1. In3GaAs4 (space group Pmmm), at 3 GPa: DFT (PBEsol) lattice parameter a 3.820 Å, b 4.055 Å, lattice parameter c 10.80 Å, density 7.083 g/cm³, average nearest-neighbor distance 2.809 Å, mean radius of the first coordination shell around the arsenic site 2.836 Å
2. tetragonal SrBaHf2O6 (space group P4/mmm), +1.6% biaxial strain in the (110) plane, other dimensions held: CHGNet 0.3.0 (machine-learned potential) lowest zone-centre optic mode frequency (negative when imaginary) 30.99 cm⁻¹
3. tetragonal GaSb (gallium(III) antimonide) (space group I-4m2): DFT (r2SCAN) lattice parameter a 5.465 Å, lattice parameter c 3.135 Å, density 6.792 g/cm³, average nearest-neighbor distance 2.843 Å [experimental value: GaSb (sphalerite, F-43m): density = 5.619 g/cm³]
4. hexagonal Al2CO (aluminium monoxycarbide) (space group P-6m2), at 6 GPa: PBE0@PBE computed lowest direct bandgap 3.822 eV
5. cubic TaCd3 (space group Pm-3m), +0.5% biaxial strain in the (001) plane: DFT (PBE) V/N 19.9 A^3/atom
6. orthorhombic SnSiSe4 (space group Cmmm): rSCAN N(E) within ~0.2 eV of EF 0.227 states/eV per atom
7. B2 HfPd: WC N(E) within ~0.2 eV of EF 0.919 states/eV per atom, average vF 5.477 10⁵ m/s
8. monoclinic La2Mn3Ir3Ge4 (space group P2/m): DFT (PBE) magnetization M 0.56 Bohr magnetons per atom
9. monoclinic HfSiO4 (hafnium(IV) silicate) (space group P2), +3% shear strain between [001] and [010]: HSE06@PBE computed band gap 6.48 eV [experimental value: unstrained HfSiO4 (amorphous): band gap = 6.0 eV]
10. tetragonal LaCo2GeSi (space group I4mm): RPBE N(E) within ~0.2 eV of EF 0.819 states/eV per atom
11. GaIn3N4 (space group Pm): DFT (r2SCAN) V/N 14.5 A^3/atom
12. hexagonal HfMoN2 (space group P-6m2), -1.5% biaxial strain in the (0001) plane: DFT (PBEsol) N(E) within ~0.2 eV of EF 0.381 states/eV per atom, average vF 4.736 10⁵ m/s, strain energy Es 10.39 meV/atom, average in-plane stress (tensile positive) -9.532 GPa
13. hexagonal HgGeNP (space group P-6m2): rev-vdW-DF2 formation energy 1.22 eV atom⁻¹
14. orthorhombic La3TaO7 (space group Cmmm): vdW-DF-cx (remark: doubtful) hole conductivity effective mass (directional harmonic mean) 1.432 m₀
15. rhombohedral Pt3CuAl4 (space group R3): PET-OMat-S (machine-learned potential) formation energy -0.86 eV atom⁻¹
16. tetragonal BaSnF4 (barium tin tetrafluoride) (space group P4/nmm): PBE+D3(BJ) V/N 17.5 A^3/atom
17. tetragonal BaSr2Ru3O9 (space group P4/mmm), +0.8% biaxial strain in the (100) plane: DFT (PBEsol) N(E) within ~0.4 eV of EF 0.613 states/eV per atom, spin polarization around the Fermi energy 0.41 %, max. atomic spin moment ms 1.298 μB, strain energy Es 1.286 meV/atom, average in-plane stress (tensile positive) 2.196 GPa
18. 2D layered caesium antimony iodide, +2.4% biaxial strain in the (0001) plane: HSE06@PBE computed band gap 2.03 eV [experimental value: unstrained Cs3Sb2I9 (2D layered, P-3m1): band gap = 2.04 eV (approximate)]
19. trigonal MgCdSe2 (space group P3m1): PET-OMat-S (machine-learned potential) lowest zone-centre optic mode frequency (negative when imaginary) 46.78 cm⁻¹
20. monoclinic GaAlAs2 (space group Cm): HSE06@PBE computed band gap 1.89 eV
21. orthorhombic TaNb2C3 (space group Immm), +2% biaxial strain in the (001) plane, other dimensions held: PET-OMAD-S (machine-learned potential) strain energy Es 17.51 meV/atom, average in-plane stress (tensile positive) 12.17 GPa
22. monoclinic ZrTi3O8 (space group Cm), +1.5% biaxial strain in the (010) plane: SevenNet-0+D3(BJ) (machine-learned potential) strain energy Es 4.188 meV/atom, average in-plane stress (tensile positive) 3.478 GPa
23. monoclinic Al3Ga3As4Sb2 (space group Cm): DFT (PBEsol) computed lowest direct bandgap 0.405 eV
24. Ga2Al4As3Sb3 (space group Cm), +6.75% shear strain between [100] and [010]: PBE0@PBE computed lowest direct bandgap 1.395 eV